Calculated properties

Task: estimate the DFT-LDA result for Hg1 Mg3 Se2 Te2 in Amm2, no. 38.
Answer: harmonic mean of the directional hole effective masses 0.238 m_0, VRH shear modulus G 13.73 GPa, Young's modulus (Voigt–Reuss–Hill average) 37.41 GPa, max. Γ phonon freq. (computed cell) 298.0 cm-1, mixing enthalpy with respect to Amm2 HgMg3Te4 and Amm2 HgMg3Se4 14.29 meV atom⁻¹ and VRH Poisson's ratio 0.363

Q: What does SevenNet-0+D3(BJ) (machine-learned potential) give for I1 Li2 O6 Y1 in R-3, no. 148 (remark: without LO-TO splitting)?
A: The top zone-centre optical mode is 675 cm-1.

Q: What does r2SCAN meta-GGA give for Ba4GeS5 in I4 (at 2 GPa) (remark: without LO-TO splitting)?
A: The top zone-centre optical mode is 302 cm-1.

Q: What does DFT-LDA give for Pd1 Pt1 in P63/mmc, no. 194?
A: The density of states N(E) averaged over approximately EF ± 0.2 eV is 1.819 states/eV per atom and the mean Fermi speed is 3.069 10⁵ m/s.

Task: estimate the DFT-LDA result for Mg5CdIr4Ag2 in I4/mmm (remark: doubtful: it includes the strain energy of another functional's geometry).
Answer: mixing enthalpy with respect to P4/mmm Mg3Ir2Ag and P4/mmm Cd3Ir2Ag 12.82 meV atom⁻¹

Q: What does r2SCANh give for Cd1 I4 Na2 in Cmmm, no. 65?
A: The theoretical minimum direct energy gap is 3.579 eV.

Task: estimate the PBE0 result for Ba1 Mg1 P2 Sr1 in Cmc21, no. 36.
Answer: lowest optical-branch frequency at the BZ center (negative for an imaginary mode) 65.07 cm-1

Q: What does r2SCAN meta-GGA give for La2PtSi3 in Pmm2?
A: The max. Γ phonon freq. (computed cell) is 400.2 cm-1.

Q: What does r2SCAN meta-GGA give for InAl5N4As2 in R3?
A: The volume per atom is 15.8 A^3/atom.

Q: What does GGA-PBEsol give for orthorhombic V2O5 in Pmmn, no. 59 ([010] axis strained by +4.5%, remaining dimensions unchanged)?
A: The lowest optical-branch frequency at the BZ center (negative for an imaginary mode) is 70.38 cm-1.

Q: What does r2SCAN meta-GGA give for Mg2 O8 P2 Sr1 in P-3, no. 147?
A: The lowest optical-branch frequency at the BZ center (negative for an imaginary mode) is 79.05 cm-1, the one-third of the trace of the high-frequency dielectric tensor is 2.354, the polarization-averaged long-wavelength refractive index is 1.534 and the birefringence (ne − no) is 0.003.

Task: estimate the HSE06 hybrid DFT result for Ba1 La1 S1 Te1 in C2/m, no. 12.
Answer: density of states N(E) averaged over approximately EF ± 0.4 eV 0.376 states/eV per atom, VRH shear modulus G 28.06 GPa, Young's modulus (Voigt–Reuss–Hill average) 70.90 GPa, max. Γ phonon freq. (computed cell) 205.8 cm-1, mixing enthalpy with respect to R-3m BaLaTe2 and R-3m BaLaS2 56.95 meV atom⁻¹ and VRH Poisson's ratio 0.264